DFT results

r2SCAN meta-GGA run on Nb2CuZn3 [P63/mmc] finished: lattice constant a = 5.032 Å, lattice constant c = 7.901 Å, density = 8.540 g/cm³, mean distance to the nearest neighbour = 2.604 Å, shortest distance between two atoms = 2.466 Å